compound, case, functional, IAO partial charge of the central Si [e], IAO partial charge of the leaving silicon atom [e], Wiberg bond order of the new Si–O bond
third intermediate in the aqueous cleavage of the Si-Si bond of SiF3-Si(SiH3)(GeH3)2 (a cluster model of SiGe) by F⁻, "3 further explicit waters, etchant at 1 mol/L, associative path; at this point: with the bond broken and a new group on the center", ωB97M-V/SMD//B3LYP-D4, 2.06, -0.40, 0.67